DFT results

Cu self-diffusion along the Σ17 (410)[001] symmetric tilt grain boundary in fcc Cu by GGA-PBEsol (remark: the same calculation in r2SCAN missed its lab check) → activation energy Q for diffusion parallel to [001], incl. any defect formation 0.41 eV, activation energy Q for diffusion parallel to [1-40], incl. any defect formation 1.15 eV
single Ru adatom on the Mo_0.75Mg_0.25 top layer of Mo(110) by GGA-PBEsol (remark: the same calculation in r2SCAN+rVV10 missed its lab check on metal adatoms; the added element's arrangement is assumed) → E_b of the adatom relative to the free atom (negative = bound) -7.263 eV